r2SCAN predicts that a Zn atom (bonded to 4 O; 2.75 Å from the defect) at an O vacancy holding one H (charge -1; as H on metal; the missing O was bonded to 1 In and 2 Ga; nearest metals Ga at 1.6 Å, Ga at 1.8 Å, In at 2.3 Å, Zn at 3.2 Å and Zn at 3.2 Å) in low-density a-InGaZnO₄ (ρ = 4.75 g/cm³) (remark: not checked against measurements; a learned potential made the glass; metals trap two of the electrons, and in HSE06 such forms are almost never as stable as charge +1; without the cell's charged background, about 0.2 eV higher per unit of positive charge; with the core hole its sign may differ) has an initial-state Zn 1s core-level shift (CLS) from the mean Zn binding energy in the defect-free film of 0.04 eV and a defect-induced initial-state shift in the Zn 1s binding energy of the same atom of -0.04 eV.